Computed values

reaction Ru(PhEt)(chd)* → Ru(PhEt)* + chd* on Ru(10-15) precovered with 5.9 NH per nm², 1.69 nm² cell, PhEt: ethylbenzene, chd: 1,3-cyclohexadiene by rev-vdW-DF2 (remark: this method missed its lab check on clean surfaces' barriers; the layer rearranges into a higher form than its reference, and a lower one may exist; the search may have missed a lower arrangement of the layer; no saddle, as the path falls straight to the products) -> energy of the proposed path's top relative to the gas-phase reactant -2.89 eV